Simulation summary

- CuHf₅Mn₄ [P4/mmm, #123]: SOGGA net spin moment 0.00 μ_B/atom
- BaMgOSb₂Sr₂ [I4mm, #107]: PBEsol electron effective mass 0.12 m₀
- BiRb₂SbSn₂ [P3m1, #156]: r2SCAN elastic modulus C33 33.61 GPa, elastic modulus C44 13.92 GPa, Poisson's ratio ν_H in the Hill approximation 0.255, longitudinal wave velocity of the polycrystalline aggregate 2.809 km s⁻¹, transverse wave speed c_T in a polycrystalline solid 1.612 km s⁻¹, Debye temperature from elastic constants 155.6 K
- In₄Pt [Im3̄m, #229]: PBEsol atomic volume 24.7 Å3/atom
- CaLaSSe [P4mm, #99]: SevenNet-0 (machine-learned potential) heat of formation -2.03 eV/atom
- C₆F₄I₂ [P2₁/c, #14], -1% equibiaxial strain in (001): r2SCAN+D3(BJ) (remark: doubtful) orientationally averaged effective hole mass (harmonic average) 1.814 m₀
- Al₂C₂Hf₃Ta [P3̄m1, #164], P3̄m1 site ordering, fraction of unlike pairs = 17%: LAK (remark: doubtful: it includes the strain energy of another functional's geometry) heat of formation -0.72 eV/atom
- Al2Ga2S5Se [C2], +1.5% biaxial strain in the (001) plane, other dimensions held: r2SCAN orientationally averaged effective hole mass (harmonic average) 0.670 m₀, mean in-plane stress σ_∥ (positive = tensile) 3.390 GPa
- AsSbTe₃ [P2₁/m, #11]: r2SCAN atomic volume 32.8 Å3/atom
- F₈GaNb [Amm2, #38], in the unit cell of InNbF₈: evGW0@r2SCAN calculated electronic band gap 8.39 eV
- Cr₂N₄TiV [Pmmm, #47], at 6 GPa: PBEsol atomic volume 8.5 Å3/atom
- Co₄Ni [Immm, #71], -1% equibiaxial strain in (100): vdW-DF-cx calculated electronic band gap 0.00 eV